DFT results

Within r²SCAN, the (001) surface of AlRe3O12 (space group C2/c) is found to have a surface energy of 0.38 J/m². The (001) surface of F6 Sn1 Ti1 (space group P1) was studied in r²SCAN, where its surface energy equals 0.10 J/m². The (111) surface of ScTiO3 (space group Cc) was studied in r²SCAN, where its surface energy equals 1.38 J/m². Within r²SCAN, the (100) surface of Cu3Al (space group C2/m) is found to have a surface energy of 1.52 J/m². The (10-13) surface of Ba1 Hf1 Se3 (space group P6_3/mmc) was studied in r²SCAN+U (remark: perhaps lowered by a distortion), where its surface energy equals 0.50 J/m². The (118) surface of Al4 Cu1 Sc1 (space group I4/mmm) was studied in r²SCAN, where its surface energy equals 1.37 J/m². The (001) surface of Cl6 Fe4 O10 Pb1 Sr6 (space group P-4m2) was studied in r²SCAN+U, where its surface energy equals 0.05 J/m². The (10-1) surface of Br2 Cs1 F3 Mo1 O1 (space group C2/m) was studied in r²SCAN+rVV10 (remark: perhaps lowered by a distortion), where its surface energy equals 0.15 J/m².